crystal	space group	functional	Hill-averaged shear modulus GH [GPa]	Young's modulus (Voigt–Reuss–Hill average) [GPa]	stiffness matrix element C11 [GPa]	stiffness matrix element C12 [GPa]	stiffness matrix element C13 [GPa]	stiffness matrix element C33 [GPa]
BeHg4Te5 (beryllium mercury telluride)	I-4	PET-OMat-S (machine-learned potential)	16.29	42.46	53.27	24.21	29.68	50.29